DFT results

Formula & Symmetry & Case & Method & Remark & Result \\
\hline
polar orthorhombic ZrO₂ (space group Pca2₁) & - & film orientation (111), +2% biaxial strain, lowest unconstrained path located for switching 32 formula units & DFT (r2SCAN) & not checked against measurements & polarization switching barrier 24.4 meV per formula unit \\
adsorbed SF₄ on the hydroxylated (-111) surface of monoclinic HfO₂, with 2.3 terminal and 2.3 bridging OH groups per nm² & - & molecularly adsorbed at 0.76 per nm² & HSE06-D3//r2SCAN+rVV10 & not checked against measurements; partly dissociated, with a bond stretched by over 18%; at best metastable, as a reacted form is lower in r2SCAN+rVV10 & E_ads (negative for stable adsorption) -1.09 eV \\
polar orthorhombic (Pca21) Hf0.5Zr0.5O2 with Gd on 6.25% of the cation sites and compensating vacancies on 1.56% of the O sites & - & stress-free, one quasi-random Hf15Zr15Gd2O63 cell, single domain, axis 1 the long one and 3 along the polarization as counted from fluorite & DFT (LDA) & not checked against measurements & e33 -1.60 C/m2; e31 -0.96 C/m2; e32 -1.52 C/m2; e15 -0.11 C/m2; e24 0.72 C/m2 \\
aqueous oxidation of the Si-Si bond of SiH2(SiH3)-SiH3 (a cluster model of silicon) by H2O2 with F⁻ & - & extra explicit H2O: 3, etchant: 1 M and preassociated, oxidation: multistep & PBE0-D3(BJ)/SMD//B3LYP-D4 & this method missed its lab check & ΔG of the reactant complex vs. separated reactants (25 °C) 22.9 kJ mol⁻¹; Gibbs energy change at 25 °C on going from the separated reactants to transition state 1 (Si-O formation accompanied by 2 H transfers) 74.6 kJ mol⁻¹; Gibbs free energy of the intermediate (bond intact) relative to the separated reactants at 25 °C 72.9 kJ mol⁻¹; G(TS2) − G(separated reactants) at 25 °C (TS2: Si–O formation, Si–Si and O–O cleavage, 4 H transfers) 92.5 kJ mol⁻¹; product-complex free energy at 25 °C, referenced to the free reactants -447.1 kJ mol⁻¹ \\
the gas-phase dissociative ionization e⁻ + GeH2(NH2) → GeH(NH2) + H⁺ + 2 e⁻ & - & - & r2SCAN-D4//ωB97X-D3(BJ) & not checked against measurements & minimum energy thermochemically required for the reaction at 0 K 15.44 eV \\
wurtzite gallium nitride & P6₃mc & nearest-neighbor Vac_{Ga}–Vac_{N} pair, minimum-energy configuration at every charge state & DFT (r2SCAN) & its two charges lie on unlike sites or axes; not checked against measurements & (2-/1-) double acceptor level above the valence band 1.34 eV; pressure coefficient of the (-1/-2) charge transition level with respect to the valence band edge 0 meV/GPa; pressure derivative of the (-1/-2) level depth below the conduction-band minimum 36 meV/GPa \\
monoclinic CuAl & C2/m & vacancy-mediated Cu self-diffusion jump, Cu(4i) → Cu(4i), d = 2.63 Å, jump vector (-0.15, 0, -0.47) in units of a, b, c, β = 125°, nearest neighbor Al at 2.38 Å from the initial site and 2.49 Å from the final site & RPBE + a wind-force scattering model & the same calculation in r2SCAN missed its lab check & wind effective valence times resistivity, K, with the current parallel to the atomic jump (negative sign for a wind force along the electron flow) -80 uOhm cm \\
gas-phase reaction Li(thd) → Li + thd & - & thd: 2,2,6,6-tetramethyl-3,5-heptanedionato & ωB97M-V//PBE0-D3(BJ) & not checked against measurements & bond dissociation enthalpy, ΔH_298 492.8 kJ mol⁻¹; reaction free energy at 298 K and 1 bar 447 kJ mol⁻¹; reaction free energy at 500 K and 1 bar 415 kJ mol⁻¹; reaction free energy at 700 K and 1 bar 384 kJ mol⁻¹ \\
OH⁻-induced splitting of the B–O bond in the borosilicate glass model B(OH)₂-OSi(OH)₃ under aqueous conditions & - & with 3 extra explicit water molecules and 1 M etchant, via an associative route & PBE0-D3(BJ)/SMD//B3LYP-D4 & this method missed its lab check & ΔG of the reactant complex vs. separated reactants (25 °C) -28.9 kJ mol⁻¹; free energy of TS1 (B–O formation with H transfer) relative to the isolated reactants at 25 °C 17.7 kJ mol⁻¹; Gibbs free energy change for forming the intermediate adduct from the separated reactants at 25 °C -29.1 kJ mol⁻¹; relative free energy of TS2 at 25 °C (B-O cleavage, separated reactants taken as zero) 17.5 kJ mol⁻¹; product-complex free energy at 25 °C, referenced to the free reactants -33.3 kJ mol⁻¹ \\
tetragonal molybdenum disilicide & I4/mmm & solute Zn atoms, Δμi ≤ 0 and vacancy E_f ≥ 0 as the only bounds on the rich limits, no limits from other compounds & RPBE on r2SCAN geometries & the same calculation in r2SCAN missed its lab check; may not be converged with the cell's size; this route is in doubt & equilibrium activation energy for diffusion by the Si vacancy mechanism, relative to its most stable site (Mo-rich limit) 2.30 eV; Q (V_Si mechanism, equilibrium, Si-rich, from the most stable site) 2.99 eV \\
clean Ru(0001) surface & - & reaction HfCl4 → HfCl3* + Cl* at a full inhibitor layer of trichloro(propyl)silane (bound by Si(nPr)Cl3 → SiC3H7Cl* + 2 Cl*; 1.3 per nm²), lateral cell area: 1.57 nm² & optB88-vdW//r2SCAN+rVV10 & not checked against measurements; a higher saddle may lie on the way; the inhibitors move aside, over an unknown barrier & apparent barrier (transition state vs. separated reactants) -1.66 eV; activation barrier from the adsorbed state 0.39 eV; TS energy on the inhibited surface relative to that on the uninhibited surface, each at its best site 0.58 eV \\
gas-phase reaction HfCl4 + Si(NH2)3 → HfCl3 + SiCl(NH2)3 & - & second reactant: a molecular model of a K centre, which is a threefold Si with an unpaired electron; surface modeled: silicon nitride & ωB97M-V//ωB97X-D3(BJ) & not checked against measurements; the saddle lies below the separated products; another of the model's groups binds in the highest saddle, which may lie too low; strong spin-orbit coupling is left out & enthalpy barrier at 298 K with respect to the free reactants on the doublet potential energy surface -74.9 kJ mol⁻¹ \\